rhombohedral Y6WO12 (R-3); r2SCAN; highest polar longitudinal frequency 698 cm-1
double perovskite Ba2MnMoO6; r2SCAN+U and HSE06; highest polar longitudinal frequency 712 cm-1
titanium dioxide(B) (C2/m); r2SCAN; highest polar longitudinal frequency 1032 cm-1
Bi3ScMo2O12 (C2/c); r2SCAN; highest polar longitudinal frequency 919 cm-1
Ruddlesden-Popper Ca3Ti2O7; r2SCAN; highest polar longitudinal frequency 792 cm-1
trigonal AgTaTeO6 (P-31c); r2SCAN; highest polar longitudinal frequency 696 cm-1
BiZrO4 (P-1); r2SCAN; highest polar longitudinal frequency 734 cm-1
rhombohedral BiScF6 (R-3); r2SCAN; highest polar longitudinal frequency 591 cm-1